With PBEsol, we obtain for the Mo4NbW(1 0 0) surface [#35] (9.5 Å film) a surface energy of 3.62 J/m².
With PBEsol, we obtain for platinum at the nickel position in AuMnNiPd [#119] (1 in 8) a density of states within about 0.4 eV of the Fermi level of 0.893 states/eV per atom, a spin polarisation near the Fermi level of -3.56 %, a net spin moment of the cell of 0.528 μB and a largest spin moment on one atom of 3.762 μB.
Calculations on I substituting for Te in Ir2AuTe4 [Fd-3m] (1 in 32) with r²SCAN+SOC yield a density of states within about 0.4 eV of the Fermi level of 0.298 states/eV per atom.
With r²SCAN+SOC, we obtain for the HfZnZr4(1 0 1) surface [#123] (12.2 Å film) a density of states within about 0.2 eV of the Fermi level of 1.250 states/eV per atom.
With PBEsol+DMFT, we obtain for the AlCoLa(0 1 0) surface [#12] (4.4 Å film) a computed band gap of 0.00 eV.
Calculations on zirconium at the lutetium position (site 2 of 2) in Lu2O4Zn [#12] (1 in 8) with PBEsol yield a net spin moment of the cell of 0.944 μB and a largest spin moment on one atom of 0.065 μB.
Calculations on Pt3U [#194] with PBEsol yield a computed band gap of 0.00 eV. In experiments on it, the band gap is 0 eV (a metal, no gap).
With r2SCAN, we obtain for iodine at the sulfur position in BeCu2S4Si [#121] (1 in 20) a computed widest gap near the Fermi level of 0.785 eV and a computed gap between filled and empty levels of 0.785 eV.
With SevenNet-0 (machine-learned potential), we obtain for a neutral titanium interstitial in cadmium orthostannate [#55] (28-atom cell, from the pure elements) a formation energy of 0.01 eV.
Calculations on AgRh2Sc3 [#123] with HSE06 yield a computed band gap of 0.00 eV.
With rVV10, we obtain for B2F8V [#12] a bulk modulus of 18 GPa.
Calculations on H substituting for O in ferroelectric LiNbO3 [R3c] (1 in 24) with r2SCAN (remark: doubtful) yield a net spin moment of the cell of 0.333 μB and a largest spin moment on one atom of 0.090 μB.
Calculations on a neutral magnesium-site vacancy (12-fold site) in Ag7Ga2Mg3 [#139] (24-atom cell, from the pure elements) with PBEsol yield a formation energy of 1.78 eV.
With mBJ, we obtain for AuRbTe2Zn [#67] a mean electron effective mass of 0.51 electron masses.
Calculations on the CuGeSiTi(1 0 0) surface [#129] (10.8 Å film) with PBEsol yield a density of states within about 0.2 eV of the Fermi level of 0.636 states/eV per atom.
Calculations on the RhRuTe4(0 0 1) surface [#14] (12.8 Å film) with LDA yield a work function of 4.79 eV.